Computed values

Task: estimate the HSE06 hybrid DFT result for orthorhombic AlV [#65].
Answer: DOS within ~0.4 eV of E_F 0.468 states/eV per atom

Task: estimate the r2SCAN+SOC result for orthorhombic AgAu₅Ca₂Ga₄ [#71].
Answer: DOS within ~0.4 eV of E_F 0.325 states/eV per atom and ΔE_mix vs. Cmmm CaAg₃Ga₂ and Cmmm CaAu₃Ga₂ -12.93 meV/atom

Task: estimate the DFT-LDA result for orthorhombic PtSi₂SrZn [#22].
Answer: DOS within ~0.4 eV of E_F 0.357 states/eV per atom

Task: estimate the r2SCAN-L result for orthorhombic CCuN₂ [#63] (with the lattice vectors of NiCN₂) (remark: doubtful: a missing or small moment may come from starting with too little spin, or none).
Answer: DOS within ~0.4 eV of E_F 0.535 states/eV per atom

Task: estimate the DFT (PBEsol) result for monoclinic Fe₂MgO₃ [#12] (pressurized to 3 GPa) (remark: not the ground state).
Answer: DOS within ~0.4 eV of E_F 0.574 states/eV per atom, highest phonon frequency at q = 0 for the cell used in the calculation 499.3 cm^-1 and maximum local spin moment 3.297 μB

Q: What does DFT (PBEsol) give for cubic AlOY₃ [#221]?
A: The DOS within ~0.4 eV of E_F is 0.567 states/eV per atom.

Task: estimate the HSE06 hybrid DFT result for tetragonal LaNbRu₃Ta [#139].
Answer: DOS within ~0.4 eV of E_F 0.448 states/eV per atom, Voigt–Reuss–Hill shear modulus 82.05 GPa, Young's modulus E in the Hill approximation 213.4 GPa, highest phonon frequency at q = 0 for the cell used in the calculation 273.4 cm^-1, Poisson's ratio (Hill) 0.300 and polycrystalline longitudinal sound velocity 5.083 km/s

Task: estimate the vdW-DF-cx result for trigonal S₆Sn₃Te₂Ti [#156] (uniaxial strain ∥ [112̄0]: -4.5%).
Answer: DOS within ~0.4 eV of E_F 0.314 states/eV per atom